DFT results

Within r2SCAN+rVV10, a-Si19.1B9.3Zr9O47.6N15 (remark: a learned potential made the glass) is found to have a density of 3.168 g/cm³, a Young's modulus of 96.794 GPa, a mean coordination of the cations of 4.217, a mean bond length of 1.777 Å and a formation energy of -2.512 eV/atom. amorphous zinc silicon tungsten oxide (Zn0.52Si0.3W0.18O1.66) was studied in r2SCAN+rVV10 (remark: a learned potential made the glass), where its density equals 4.76 g/cm³. a-S-Ge-Se (37 at.% Ge and 13 at.% Se, balance S) was studied in r2SCAN+rVV10 (remark: a learned potential made the glass), where its density equals 3.290 g/cm³, its Young's modulus equals 21.985 GPa, its mean coordination equals 2.703, its mean bond length equals 2.277 Å and its formation energy equals -0.255 eV/atom. Within r2SCAN+rVV10, a-Si26.8Ca12.6O49.7N10.9 (remark: a learned potential made the glass) is found to have a density of 2.74 g/cm³. Within r²SCAN, Zr-Ni-Hf metallic glass (30 at.% Ni and 17 at.% Hf, balance Zr) (remark: a learned potential made the glass) is found to have a density of 8.383 g/cm³, a mean coordination of 12.39, a mean bond length of 3.011 Å and a formation energy of -0.160 eV/atom. amorphous Sb43Ge26Te31 was studied in r2SCAN+rVV10 (remark: a learned potential made the glass), where its density equals 5.84 g/cm³. amorphous aluminum zinc indium oxide (Al0.39Zn0.35In0.26O1.325) was studied in r2SCAN+rVV10 (remark: a learned potential made the glass), where its density equals 5.10 g/cm³. Within a learned potential, a-Si15.3Y14.9La9O49.9N11 is found to have a density of 4.661 g/cm³, a number density of 70.995 atoms/nm³ and a mean coordination of the cations of 5.718. Within r2SCAN+rVV10, a-GeSbTe2 (remark: a learned potential made the glass) is found to have a density of 5.77 g/cm³. a-La21.4Hf16.8O53.7N8 was studied in r2SCAN+rVV10 (remark: a learned potential made the glass), where its density equals 7.54 g/cm³. a-Se-Sb-As (36 at.% Sb and 14 at.% As, balance Se) was studied in r2SCAN+rVV10 (remark: a learned potential made the glass), where its density equals 5.147 g/cm³, its Young's modulus equals 19.241 GPa, its mean coordination equals 2.617, its mean bond length equals 2.624 Å and its formation energy equals -0.119 eV/atom. a-ZTO (Sn:Zn = 70:30) was studied in r2SCAN+rVV10 (remark: a learned potential made the glass), where its density equals 6.37 g/cm³. a-S-Se-Sb (38 at.% Se and 19 at.% Sb, balance S) was studied in r2SCAN+rVV10 (remark: a learned potential made the glass), where its density equals 3.84 g/cm³. a-Si23.2Al10.2Ti2.9O56.1N7.6 was studied in a learned potential, where its density equals 2.543 g/cm³, its number density equals 74.001 atoms/nm³ and its mean coordination of the cations equals 4.116. amorphous As23Ag21Ge9Se47 was studied in r2SCAN+rVV10 (remark: a learned potential made the glass), where its density equals 5.574 g/cm³, its Young's modulus equals 29.209 GPa, its mean coordination equals 3.593, its mean bond length equals 2.581 Å and its formation energy equals -0.071 eV/atom. a-S-Ge-Sb (21 at.% Ge and 15 at.% Sb, balance S) was studied in a learned potential, where its density equals 3.049 g/cm³, its number density equals 33.978 atoms/nm³ and its mean coordination equals 2.592.